| formula | symmetry | theory | result |
|---|---|---|---|
| CaSnTeO6 | P312 | MACE-MPA-0+D3(BJ) (machine-learned potential) | lowest optical phonon at the zone centre (negative if imaginary) 129.2 cm⁻¹ |
| Pb3Sn3S2Se4 | P-3m1 | PET-OMAD-S (machine-learned potential) | lowest optical phonon at the zone centre (negative if imaginary) 28.65 cm⁻¹ |
| Ga2Al3P4As | Imm2 | DFT (PBEsol) | lowest optical phonon at the zone centre (negative if imaginary) 73.72 cm⁻¹; mean electronic relative permittivity 9.495; long-wavelength refractive index (mean over directions) 3.082 |
| SrPdCuAsSb | P4/nmm | DFT (PBEsol) | lowest optical phonon at the zone centre (negative if imaginary) 36.04 cm⁻¹ |